Computed values

formula, case, theory, work function Φ [eV]
N1 Zr1, "thin (10-10)-oriented layer, about 8 Å thick", DFT-PBEsol, 3.43